DFT results

an O vacancy holding one H in amorphous In-Ga-Zn oxide (In:Ga:Zn = 3:1:1), mean over sites by hybrid DFT (HSE06) (remark: a learned potential made the glass; not checked against measurements; the RPA puts such levels lower in energy; leaves out sites that trap nothing, so probably too deep for the whole film; some of its traps are shallow in r2SCAN, and may ionise in a larger cell) -> (1−/1+) defect level below the bottom of the conduction band -1.03 eV, (+1/-1) charge transition level below the conduction band minimum, after any downhill hop in each charge state -1.15 eV
an O vacancy holding one H in amorphous In-Ga oxide (In:Ga = 1:1), mean over 4 sites with 3 In + 1 Ga around the site by hybrid DFT (HSE06) (remark: a learned potential made the glass; not checked against measurements; the RPA puts such levels lower in energy; some of its traps are shallow in r2SCAN, and may ionise in a larger cell) -> (1−/1+) defect level below the bottom of the conduction band -0.58 eV, (+1/-1) charge transition level below the conduction band minimum, after any downhill hop in each charge state -0.69 eV
F on O's site in amorphous InGaZnO4 (cooled at 270 K/ps), at an O site originally bonded to Ga at 1.82 Å, In at 2.14 Å, In at 2.32 Å by HSE06 (relaxed in HSE06) (remark: a learned potential made the glass; not checked against measurements; one site in one model) -> (1−/1+) defect level below the bottom of the conduction band -0.71 eV
H interstitial in 3:1:2 (In:Ga:Zn) amorphous In-Ga-Zn oxide, structure 1, 168 atoms per cell by DFT (r2SCAN) (remark: a learned potential made the glass; not checked against measurements; the RPA puts such levels lower in energy) -> (+1/-1) CTL below the CBM (minimum-energy site for each charge, hydridic H only at -1) -1.33 eV, energy separation EC − ET for the +1/-1 transition between the lowest-energy sites of the two charge states -1.21 eV
O vacancy holding two H in amorphous In-Ga oxide (In:Ga = 3:1), mean across sites by DFT (r2SCAN) (remark: a learned potential made the glass; not checked against measurements; the RPA puts such levels lower in energy) -> (0/2+) defect level below the bottom of the conduction band -1.10 eV, (+2/0) charge transition level below the conduction band minimum, after any downhill hop in each charge state -1.00 eV
Cl_O defect in a-In-Ga-Zn-O with a cation ratio of In:Ga:Zn = 1:4:1, O site originally coordinated by two Ga at 1.83 and 1.87 Å and one In at 2.25 Å by hybrid DFT (HSE06) (remark: a learned potential made the glass; not checked against measurements; one site in one model) -> (1−/1+) defect level below the bottom of the conduction band -0.54 eV
H_i in a-In-Zn-O (In:Zn = 1:2), structure 5, 156 atoms per cell by DFT (r2SCAN) (remark: a learned potential made the glass; not checked against measurements; the RPA puts such levels lower in energy) -> (+1/-1) CTL below the CBM (minimum-energy site for each charge, hydridic H only at -1) -1.33 eV
N on O's site in amorphous Ga2O3, at an O site originally bonded to Ga at 1.79 Å, Ga at 1.86 Å, Ga at 1.98 Å by DD-PBE0 (remark: a learned potential made the glass; not checked against measurements, and a related check on crystals missed; a single hole may be bound too weakly; one site in one model) -> (0/1+) defect level below the bottom of the conduction band 2.91 eV, (1−/0) defect level below the bottom of the conduction band 1.84 eV, (0/1+) defect level above the top of the valence band 1.82 eV, (1−/0) defect level above the top of the valence band 2.89 eV
H_i in a-In-Zn-O (In:Zn = 2:1), structure 7, 168 atoms per cell by DFT (r2SCAN) (remark: a learned potential made the glass; not checked against measurements; the RPA puts such levels lower in energy; the trap may ionise in a larger cell) -> energy separation EC − ET for the +1/-1 transition between the lowest-energy sites of the two charge states -1.08 eV
magnesium ad-atom on a free-standing single sheet of hexagonal BN by r2SCAN+rVV10 (remark: the conduction band edge is a weakly bound state; such values missed their lab check) -> (0/1+) defect level below the bottom of the conduction band 4.33 eV
H_i in a-In-Zn-O (In:Zn = 1:3), structure 5, 153 atoms per cell by hybrid DFT (HSE06) (remark: a learned potential made the glass; not checked against measurements; the RPA puts such levels lower in energy) -> (+1/-1) CTL below the CBM (minimum-energy site for each charge, hydridic H only at -1) -1.23 eV, energy separation EC − ET for the +1/-1 transition between the lowest-energy sites of the two charge states -0.81 eV
interstitial O in amorphous In-Ga-Zn oxide (In:Ga:Zn = 2:1:1), at a site where it rests at charge 0 as a peroxide ion, with O bonded to In at 2.18 Å, Ga at 2.19 Å, In at 2.24 Å, and O bonded to In at 2.11 Å by HISS (remark: a learned potential made the glass; not checked against measurements, and a related check on crystals missed; one site in one model) -> (2−/0) defect level below the bottom of the conduction band 1.18 eV, (2−/0) defect level above the top of the valence band 2.06 eV
self-trapped holes (a peroxide at charge +2) in amorphous In-Ga-Zn oxide (In:Ga:Zn = 2:3:1), on atoms within a few Å of an O site at the top of the valence band, originally bonded to Ga at 1.79 Å, In at 2.06 Å by hybrid DFT (HSE06) (remark: a learned potential made the glass; not checked against measurements, and a related check on crystals missed; one site in one model) -> (0/2+) defect level below the bottom of the conduction band 1.45 eV, (0/2+) defect level above the top of the valence band 1.22 eV
(O2)_i in amorphous In–Ga–Zn–O (In:Ga:Zn = 1:3:6), at a void-edge site hosting molecular O2 (S = 1) at q = 0, neither O coordinated to a metal by HISS (remark: a learned potential made the glass; not checked against measurements, and a related check on crystals missed; one site in one model) -> (1−/0) defect level below the bottom of the conduction band 1.52 eV
O vacancy occupied by a single H atom in amorphous In-Ga-Zn-O (In:Ga:Zn = 4:1:1), mean across sites by hybrid DFT (HSE06) (remark: a learned potential made the glass; not checked against measurements; the RPA puts such levels lower in energy; leaves out sites that trap nothing, so probably too deep for the whole film; some of its traps are shallow in r2SCAN, and may ionise in a larger cell) -> (1−/1+) defect level below the bottom of the conduction band -0.97 eV, (+1/-1) charge transition level below the conduction band minimum, after any downhill hop in each charge state -1.05 eV
N_O defect in a-In-Zn-O (In/Zn = 5/1), O site, original bond lengths 2.07 Å (Zn) and 2.16, 2.19, 2.33 Å (In) by DD-PBE0 (remark: a learned potential made the glass; not checked against measurements, and a related check on crystals missed; a single hole may be bound too weakly; one site in one model) -> (1−/0) defect level below the bottom of the conduction band 1.07 eV, (1−/0) defect level above the top of the valence band 1.47 eV
N_O defect in a-In-Ga-Zn-O with a cation ratio of In:Ga:Zn = 2:1:3, O site coordinated by one Ga (1.86 Å), two Zn (1.99, 2.07 Å) and one In (2.24 Å) in the pristine host by HSE06 (relaxed in HSE06) (remark: a learned potential made the glass; not checked against measurements, and a related check on crystals missed; one site in one model) -> (0/1+) defect level below the bottom of the conduction band 0.95 eV, (1−/0) defect level below the bottom of the conduction band 1.53 eV, (1−/1+) defect level above the top of the valence band 1.06 eV, (0/1+) defect level above the top of the valence band 1.35 eV, (1−/0) defect level above the top of the valence band 0.77 eV
F_O defect in a-Ga-Zn-O (Ga/Zn = 1/2), O site originally coordinated by two Ga at 1.83 and 1.85 Å and one Zn at 1.99 Å by HSE06 (relaxed in HSE06) (remark: a learned potential made the glass; not checked against measurements; one site in one model) -> (1−/1+) defect level below the bottom of the conduction band -0.43 eV
F_O defect in a-In-Ga-Zn-O with a cation ratio of In:Ga:Zn = 4:2:3, O site, originally CN = 3 with r(O–In) = 2.07, 2.10, 2.17 Å by hybrid DFT (HSE06) (remark: a learned potential made the glass; not checked against measurements; one site in one model; the ion has left its site, so it's more like an interstitial near a neutral vacancy) -> (1−/1+) defect level below the bottom of the conduction band -0.83 eV
N_O defect in a-In-Ga-O (In/Ga = 2/1), O site, original bond lengths 1.83 Å (Ga), 2.03 Å (In), 2.11 Å (In) by hybrid DFT (HSE06) (remark: a learned potential made the glass; not checked against measurements, and a related check on crystals missed; the RPA puts such levels lower in energy; one site in one model) -> (1−/1+) defect level below the bottom of the conduction band 0.46 eV
O-O dimer formed by self-trapped holes (peroxide, defect charge +2) in an amorphous oxide with cation ratio In:Ga:Zn = 2:1:2, within a few Å of an O site at EV, initially d(O–Zn) = 1.85, 1.90 Å and d(O–In) = 2.11 Å by DD-PBE0 (remark: a learned potential made the glass; not checked against measurements, and a related check on crystals missed; one site in one model) -> (0/2+) defect level below the bottom of the conduction band 1.59 eV, (0/2+) defect level above the top of the valence band 1.63 eV
F_O defect in a-Ga-Zn-O (Ga/Zn = 1/1), O site originally coordinated by two Ga at 1.83 and 1.84 Å and one Zn at 1.98 Å by HSE06 (relaxed in HSE06) (remark: a learned potential made the glass; not checked against measurements; one site in one model) -> (1−/1+) defect level below the bottom of the conduction band -0.08 eV
F on O's site in amorphous Ga-Zn oxide (Ga:Zn = 2:1), at an O site originally bonded to Zn at 1.93 Å, Ga at 1.93 Å, Ga at 1.95 Å, Zn at 2.08 Å by HSE06 (relaxed in HSE06) (remark: a learned potential made the glass; not checked against measurements; one site in one model; may include the glass's own relaxation) -> (1−/1+) defect level below the bottom of the conduction band -0.13 eV
interstitial O in amorphous In-Ga-Zn oxide (In:Ga:Zn = 10:1:1), at a site where it rests at charge 0 as a peroxide ion, with O bonded to In at 2.29 Å, In at 2.37 Å, and O bonded to Zn at 2.07 Å, In at 2.18 Å, In at 2.30 Å by HSE06 (relaxed in HSE06) (remark: a learned potential made the glass; not checked against measurements, and a related check on crystals missed; one site in one model) -> (1−/0) defect level below the bottom of the conduction band 0.67 eV, (2−/1−) defect level below the bottom of the conduction band 0.70 eV, (2−/0) defect level above the top of the valence band 1.46 eV, (1−/0) defect level above the top of the valence band 1.47 eV, (2−/1−) defect level above the top of the valence band 1.44 eV